Within PBEsol, the (110) face of RbSnCl$_2$I [P-1] (4.6 Å thick film) is found to have a surface formation energy of 0.08 J/m^2.
Within vdW-DF-C09, the (001) surface of Sc2TaNbGe2 [P-4m2] (7.4 Å film) (remark: doubtful: it includes the strain energy of another functional's geometry) is found to have a surface formation energy of 1.42 J/m^2.
Within PBEsol, the (110) face of IrNi$_5$Zn$_4$ [P4/mmm] (5.6 Å thick film) is found to have a surface formation energy of 2.14 J/m^2.
The (100) face of YZnSn$_2$ [P4/nmm] (6.5 Å thick film) was studied in optB88-vdW (remark: doubtful: it includes the strain energy of another functional's geometry), where its surface formation energy equals 1.11 J/m^2.
Within r2SCAN+D3(BJ)-ATM, the (010) face of NbW$_2$Mo$_3$ [Cmmm] (14.2 Å thick film) is found to have a surface formation energy of 4.49 J/m^2.
Within HSE06, the (110) surface of Nb2Au3 [I4/mmm] (8.1 Å film) (remark: doubtful: it includes the strain energy of another functional's geometry) is found to have a surface formation energy of 1.70 J/m^2.
Within PBEsol, the (100) face of FeCoPt [Imm2] (6.6 Å thick film) is found to have a surface formation energy of 2.45 J/m^2.
Within r2SCAN+rVV10, the (100) face of ordered Ga$_{0.2}$Al$_{0.8}$As$_{0.8}$Sb$_{0.2}$ [I-4m2] (6.1 Å thick film) (remark: doubtful: it includes the strain energy of another functional's geometry) is found to have a surface formation energy of 0.93 J/m^2.
Within HSE06, the (010) face of CaPtAl [Pbcm] (15.1 Å thick film) (remark: doubtful: it includes the strain energy of another functional's geometry) is found to have a surface formation energy of 1.32 J/m^2.
Within PBEsol, the (0001) face of TiCo$_3$ [R-3m] (6.1 Å thick film) is found to have a surface formation energy of 2.58 J/m^2.
Within PBEsol, the (11-20) surface of La2AsSb [P63/mmc] (8.8 Å film) is found to have a surface formation energy of 0.94 J/m^2.
The (100) surface of TiV2WN2 [Imm2] (7.9 Å film) was studied in r2SCAN, where its surface formation energy equals 2.15 J/m^2.